We ran transition-state theory on RPBE with PBEsol's prefactor on a single Ni adatom at an A step (with a square microfacet) of Pt(111) (remark: the same calculation in r2SCAN+rVV10 missed its lab check on barriers) and found that its step-down hop rate per path at 25 °C is 370000 s⁻¹, its step-down hop rate per path at 100 °C is 9.1e+06 s⁻¹, its step-down hop rate per path at 250 °C is 3.5e+08 s⁻¹ and its step-down hop rate per path at 400 °C is 2.7e+09 s⁻¹.
We ran transition-state theory on r2SCAN+rVV10 on a single Mn adatom at an A step (with a square microfacet) of Ir(111) (remark: this method missed its lab check on barriers) and found that its step-down hop rate per path at 25 °C is 8.3e+07 s⁻¹, its step-down hop rate per path at 100 °C is 6.6e+08 s⁻¹, its step-down hop rate per path at 250 °C is 6.9e+09 s⁻¹ and its step-down hop rate per path at 400 °C is 2.6e+10 s⁻¹.
We ran transition-state theory on RPBE with r2SCAN+rVV10's prefactor on a single copper adatom at the B-type step edge, with its triangular microfacet, on rhenium (0001) (remark: the same calculation in r2SCAN+rVV10 missed its lab check on barriers) and found that its step-down hop rate per path at 25 °C is 1.1e+08 s⁻¹, its step-down hop rate per path at 100 °C is 7.8e+08 s⁻¹, its step-down hop rate per path at 250 °C is 7.2e+09 s⁻¹ and its step-down hop rate per path at 400 °C is 2.5e+10 s⁻¹.
We ran transition-state theory on RPBE with PBEsol's prefactor on a single magnesium adatom at the B-type step edge, with its triangular microfacet, on ruthenium (0001) (remark: the same calculation in r2SCAN+rVV10 missed its lab check on barriers) and found that its step-down hop rate per path at 25 °C is 1100 s⁻¹, its step-down hop rate per path at 100 °C is 82000 s⁻¹, its step-down hop rate per path at 250 °C is 1.2e+07 s⁻¹ and its step-down hop rate per path at 400 °C is 1.8e+08 s⁻¹.
We ran transition-state theory on r2SCAN+rVV10 with PBEsol's prefactor on a single Pt adatom at an A step (with a square microfacet) of Hf(0001) (remark: this method missed its lab check on barriers; the program warned about an electronic state; the slab's magnetism may be an artefact) and found that its step-down hop rate per path at 25 °C is 1.8e-11 s⁻¹, its step-down hop rate per path at 100 °C is 7.7e-07 s⁻¹, its step-down hop rate per path at 250 °C is 0.15 s⁻¹ and its step-down hop rate per path at 400 °C is 130 s⁻¹.
When a single Mo adatom at an A step (with a square microfacet) of Os(0001) is calculated with transition-state theory on RPBE with r2SCAN+rVV10's prefactor (remark: the same calculation in r2SCAN+rVV10 missed its lab check on barriers), the step-down hop rate per path at 25 °C is 3.6e-05 s⁻¹, the step-down hop rate per path at 100 °C is 0.10 s⁻¹, the step-down hop rate per path at 250 °C is 880 s⁻¹ and the step-down hop rate per path at 400 °C is 130000 s⁻¹.
We ran transition-state theory on RPBE with PBEsol's prefactor on a single Sn adatom at an A step (with a square microfacet) of Rh(111) (remark: the same calculation in r2SCAN+rVV10 missed its lab check on barriers) and found that its step-down hop rate per path at 25 °C is 490000 s⁻¹, its step-down hop rate per path at 100 °C is 9.6e+06 s⁻¹, its step-down hop rate per path at 250 °C is 2.9e+08 s⁻¹ and its step-down hop rate per path at 400 °C is 1.9e+09 s⁻¹.
When a single Ni adatom at a B step (with a triangular microfacet) of Mg(0001) is calculated with transition-state theory on PBEsol with r2SCAN+rVV10's prefactor (remark: the same calculation in r2SCAN+rVV10 missed its lab check on barriers; the adatom is metastable, as it's lower once it enters or rearranges the surface), the step-down hop rate per path at 25 °C is 240 s⁻¹, the step-down hop rate per path at 100 °C is 27000 s⁻¹, the step-down hop rate per path at 250 °C is 5.7e+06 s⁻¹ and the step-down hop rate per path at 400 °C is 1.1e+08 s⁻¹.
When a single cobalt adatom at the B-type step edge, with its triangular microfacet, on silver (111) is calculated with transition-state theory on RPBE with r2SCAN+rVV10's prefactor (remark: the same calculation in r2SCAN+rVV10 missed its lab check on barriers), the step-down hop rate per path at 25 °C is 780000 s⁻¹, the step-down hop rate per path at 100 °C is 1.6e+07 s⁻¹, the step-down hop rate per path at 250 °C is 4.9e+08 s⁻¹ and the step-down hop rate per path at 400 °C is 3.3e+09 s⁻¹.
We ran transition-state theory on RPBE with r2SCAN+rVV10's prefactor on a single gold adatom at the B-type step edge, with its triangular microfacet, on zinc (0001) (remark: the same calculation in r2SCAN+rVV10 missed its lab check on barriers; the adatom is metastable, as it's lower once it enters or rearranges the surface; only a scale, as the barrier is under 3 kT) and found that its step-down hop rate per path at 25 °C is 1.7e+11 s⁻¹, its step-down hop rate per path at 100 °C is 2.5e+11 s⁻¹, its step-down hop rate per path at 250 °C is 4.1e+11 s⁻¹ and its step-down hop rate per path at 400 °C is 5.3e+11 s⁻¹.
We ran transition-state theory on PBEsol with r2SCAN+rVV10's prefactor on a single niobium adatom at the B-type step edge, with its triangular microfacet, on copper (111) (remark: the same calculation in r2SCAN+rVV10 missed its lab check on barriers; the adatom is metastable, as it's lower once it enters or rearranges the surface; functionals disagree on its spin) and found that its step-down hop rate per path at 25 °C is 3.4e-05 s⁻¹, its step-down hop rate per path at 100 °C is 0.079 s⁻¹, its step-down hop rate per path at 250 °C is 540 s⁻¹ and its step-down hop rate per path at 400 °C is 73000 s⁻¹.
When a single Cu adatom at a close-packed step of Au(100) is calculated with transition-state theory on r2SCAN+rVV10 (remark: this method missed its lab check on barriers), the step-down hop rate per path at 25 °C is 1.2e-05 s⁻¹, the step-down hop rate per path at 100 °C is 0.040 s⁻¹, the step-down hop rate per path at 250 °C is 420 s⁻¹ and the step-down hop rate per path at 400 °C is 71000 s⁻¹.
We ran transition-state theory on r2SCAN+rVV10 with RPBE's prefactor on a single tin adatom at a close-packed step of Ni(100) (remark: this method missed its lab check on barriers) and found that its step-down hop rate per path at 25 °C is 0.00014 s⁻¹, its step-down hop rate per path at 100 °C is 0.25 s⁻¹, its step-down hop rate per path at 250 °C is 1200 s⁻¹ and its step-down hop rate per path at 400 °C is 140000 s⁻¹.
We ran transition-state theory on PBEsol on one adsorbed Al atom at an A-type step (square microfacet) of Al(111) with an alternating Al–W step edge (remark: the same calculation in r2SCAN+rVV10 missed its lab check on barriers; the adatom is metastable, as it's lower once it enters or rearranges the surface; probably depends on the cell's size; the added element's arrangement is assumed; only a scale, as the barrier is under 3 kT) and found that its step-down hop rate per path at 25 °C is 2.8e+12 s⁻¹, its step-down hop rate per path at 100 °C is 2.8e+12 s⁻¹, its step-down hop rate per path at 250 °C is 3e+12 s⁻¹ and its step-down hop rate per path at 400 °C is 3e+12 s⁻¹.
We ran transition-state theory on r2SCAN+rVV10 with PBEsol's prefactor on a single Pt adatom at an A step (with a square microfacet) of Ti(0001) (remark: this method missed its lab check on barriers; the search for paths was incomplete) and found that its step-down hop rate per path at 25 °C is 7.8e-10 s⁻¹, its step-down hop rate per path at 100 °C is 1.5e-05 s⁻¹, its step-down hop rate per path at 250 °C is 1.2 s⁻¹ and its step-down hop rate per path at 400 °C is 610 s⁻¹.
We ran transition-state theory on r2SCAN+rVV10 with PBEsol's prefactor on a single iridium adatom at a close-packed step of V(110) (remark: this method missed its lab check on barriers) and found that its step-down hop rate per path at 25 °C is 6.7e-22 s⁻¹, its step-down hop rate per path at 100 °C is 3.3e-15 s⁻¹, its step-down hop rate per path at 250 °C is 1.4e-07 s⁻¹ and its step-down hop rate per path at 400 °C is 0.0024 s⁻¹.